First-principles data

With PBEsol, we obtain for Pt (Fm$\bar{3}$m) a density of 21.57 g/cm³, an average nearest-neighbor distance ⟨d$_{NN}$⟩ of 2.769 Å, an a-axis length of 3.917 Å and a mean distance d$_{avg}$ of the 12 nearest atoms from the Pt site of 2.769 Å. Experimentally, it has a density of 21.45 g/cm³ (native platinum) and a = 3.92 Å (cubic).